According to one-shot HSE06 on r²SCAN+rVV10 orbitals and geometries, an isolated slab with 5 metal-atom layers built from bulk ferroelectric Pca21 HfO2 in the (111) orientation (polar axis c, with 1 × (O replaced by 2 F) on each face per 45 Å² cell) (remark: not checked against measurements; the k-mesh can miss a band edge) has an electron affinity of the P+ face measured from the bulk E_C of 1.33 eV and an electron affinity of the P− face measured from the bulk E_C of 3.67 eV. At the one-shot HSE06 on r²SCAN+rVV10 orbitals and geometries level, an isolated slab with 8 metal-atom layers built from bulk ferroelectric Pca21 ZrO2 in the (011) orientation (polar axis c, 1×2 cell, with 1 × (OH⁻ added on the positive face and H⁺ added on the negative face) per 76 Å² cell) (remark: not checked against measurements; sensitive to the arrangement of H; the k-mesh can miss a band edge) shows an electron affinity of the P+ face measured from the bulk E_C of 1.78 eV and an electron affinity of the P− face measured from the bulk E_C of 1.87 eV. At the one-shot HSE06 on r²SCAN+rVV10 orbitals and geometries level, an m-Hf0.5Zr0.5O2 (111) slab in vacuum (P21/c, 2 cation layers) (Hf and Zr in alternate planes, bare) (remark: not checked against measurements; the k-mesh can miss a band edge) shows a χ (bulk CBM, two-surface average) of 2.55 eV. According to one-shot HSE06 on r²SCAN+rVV10 orbitals and geometries, a freestanding anatase (I41/amd) TiO2 (112) slab with 6 cation layers (with 1 H2O taken up on each face per 29 Å² cell) (remark: not checked against measurements; sensitive to the arrangement of H; one-shot gaps come out too wide in this compound; the k-mesh can miss a band edge) has a mean electron affinity of the two faces of 3.80 eV and a computed E_gap (counting any surface states) of 4.22 eV.